With r2SCAN, we obtain for In₂Al₂Sb₃As (Cmm2) (remark: doubtful: it includes the strain energy of another functional's geometry) an alloy formation enthalpy from the P4̄3m parent compounds In₄Sb₃As and Al₄Sb₃As of 9.147 meV per atom.